crystal; space group; system; method; remark; ε_s; measured
BaCdAsF; P4/nmm; +3% uniaxial strain along [001]; PBEsol; doubtful; 19.7; -
CaCdBr4; P2/m, #10; -1.5% uniaxial deformation along [001]; PBE+D3(BJ); -; 7.0; -
Zn2SSe; P3m1; at 0.5 GPa; PBEsol; -; 9.4; -
CdGaAlSe4; I-4, #82; at the lattice parameters of ZnGaAlSe4; r2SCAN; -; 9.0; -
BAlP2; P3m1, #156; -; PBEsol; doubtful; 11.2; -
Al2ScN3; P3m1, #156; +4.5% uniaxial deformation along [1-100]; PBEsol; -; 11.3; -
zinc blende MgS; -; -; PBEsol; -; 6.7; MgS (rock salt, Fm-3m): static permittivity = 11
rock-salt CaO; Fm-3m; -; PBEsol; -; 15.6; static permittivity = 12 (NaCl type)